an As dangling bond (backed by two Ga and one In) with added H near the interface of Al2O3 on In0.5Ga0.5As(110), 1.0 Å into the In0.5Ga0.5As from interface 2, the lower (110) face of In0.5Ga0.5As against Al2O3 by TASK (remark: one site in one model; one charge is only metastable; a lower structure may be missing; the same calculation in HSE06 missed its lab check) -> ε(0/-1) − E_VBM, In0.5Ga0.5As 1.45 eV